formula & space group & theory & remark & formation energy [eV/atom] & experimental value \\
\hline
Li₂CdSiS₂Se₂ & Fmm2, no. 42 & PBEsol & - & -0.9 & - \\
Na3NbO8 & I-42m & r2SCAN & - & -1.5 & - \\
hexagonal ZnSe & - & r2SCAN-L & - & -0.8 & ZnSe (F-43m): formation enthalpy = -163 kJ/mol (298 K) \\
Co₃Pt₂Cu & C2/m, no. 12 & optPBE-vdW & doubtful: it includes the strain energy of another functional's geometry & 0.0 & - \\
BaAl₂Zr₂O₈ & P3̄, no. 147 & PBEsol & - & -3.2 & - \\
YAlPAs & Cm, no. 8 & SCAN+rVV10 & - & -0.9 & - \\
InGa2BSb4 & R3m & r2SCAN & - & 0.1 & - \\
Ti2SiAsTe2 & P-4m2 & RPA@r2SCAN & - & -0.7 & - \\
Sr₄PbTe₅ & I4/mmm, no. 139 & PBEsol & - & -1.5 & - \\
ordered NaZn₁.₅Cd₂.₅PAs₂ & Fmm2, no. 42 & SevenNet-0 (machine-learned potential) & - & -0.2 & - \\
Mg₈S₃O₂SeTe₂ & Pmm2, no. 25 & PBEsol & - & -1.4 & - \\
CaSiBr₆ & R3̄, no. 148 & PBEsol & - & -1.2 & - \\
In₆PAs₅ & C222, no. 21 & PET-MAD-S 1.6 (machine-learned potential) & - & -0.4 & - \\
Co₅AgAl₆ & Cmmm, no. 65 & PET-OMat-S (machine-learned potential) & - & -0.5 & - \\
InAlO₃ & Pm3̄m, no. 221 & r2SCAN & - & -2.1 & - \\
Sc3CoGa & P63/mmc & PBEsol & - & -0.3 & - \\
Sr2Pt4AgSb3 & P-4m2 & PET-MAD-S 1.6 (machine-learned potential) & - & -0.8 & - \\
Y₂ZnIn & Amm2, no. 38 & r2SCAN & - & -0.5 & - \\
Ag₂ScInS₄ & P222₁, no. 17 & PBEsol & - & -0.8 & - \\
Ni₄Rh & I4/m, no. 87 & r2SCAN & - & 0.0 & - \\
AgNbWO₆ & P4̄2₁m, no. 113 & LDA & doubtful: it includes the strain energy of another functional's geometry & -2.3 & - \\
CuCdZn2O4 & P3m1 & MACE-MPA-0 (machine-learned potential) & - & -1.2 & - \\
ScBiTe & P4/nmm & PET-OMAD-S (machine-learned potential) & - & -0.8 & - \\
LaMgBi₂ & I4/mmm, no. 139 & r2SCAN & - & -0.7 & - \\